compound  system  theory  remark  result
extra H atom at an interstitial site near the amorphous Al2O3/amorphous InGaZnO4 interface  within amorphous InGaZnO4, 2.1 Å off interface 1, attached to 1 O in charge state q = +1, to 1 Zn in charge state q = -1  HISS  one site in one model; a metastable level in HSE06; the same calculation in HSE06 missed its lab check  (0/-1) charge transition level above the VBM of amorphous InGaZnO4 2.28 eV
an O vacancy near the interface of amorphous SiO2 on amorphous InGaZnO4 (model 2)  3.4 Å into the amorphous InGaZnO4 from interface 2  TASK  one site in one model; a metastable level in HSE06; the glass itself may hold the carrier; includes a wider rearrangement of the stack; a lower structure may be missing; the same calculation in HSE06 missed its lab check  (+2/+1) charge transition level above the VBM of amorphous InGaZnO4 1.49 eV
missing O atom near the interface of amorphous HfO2 with amorphous InGaZnO4  at a depth of 1.4 Å in amorphous InGaZnO4 from interface 1, with 1 Ga and 2 Zn nearest neighbors  r²SCAN  one site in one model; one charge is only metastable; the glass itself may hold the carrier; includes a wider rearrangement of the stack; the carrier is trapped on other atoms nearby; not converged with the cell's size; a lower structure may be missing; the same calculation in HSE06 missed its lab check  (+2/0) charge transition level above the VBM of amorphous InGaZnO4 2.33 eV